r2SCAN gives Sc5InGa3 in P63/mcm a Curie Weiss temperature of 45 K.